Simulation summary

## AgCu₂Sn (space group Amm2)
PBEsol results
mean atomic volume: 15.4 Å³ per atom

## Ba₃B₂As₄ (space group P2₁2₁2₁), -1% (010) biaxial strain
SevenNet-l3i5+D3(BJ) (machine-learned potential) results
mean atomic volume: 30.3 Å³ per atom

## trigonal tellurium (space group P3₁21), -1% (0001) biaxial strain
PBEsol+D3(BJ) results
min. optical phonon freq. at Γ (imag. as negative): 79.24 cm^-1

## LaGe₂ (lanthanum digermanide) (space group P6/mmm)
r2SCAN results
density of electronic states g(E) within roughly 0.2 eV on either side of the Fermi level: 0.655 states/eV per atom
⟨vF⟩: 5.885 10⁵ m/s